Calculations on Ca₂MgRh₄As₃ in No. 115 with DFT-r2SCAN yield a states at the Fermi level per eV per atom of its element (Ca 3d) of 0.39, a states at the Fermi level per eV per atom of its element (Rh 4d) of 0.67, a states at the Fermi level per eV per atom of its element (As 4s) of 0.022 and a states at the Fermi level per eV per atom of its element (As 4p) of 0.60.